Computed values

- CsRb3As4O8 (Pm): r2SCAN average distance d_avg from Rb to the 8 nearest atoms 3.090 Å, average distance d_avg from Cs to the 8 nearest atoms 3.104 Å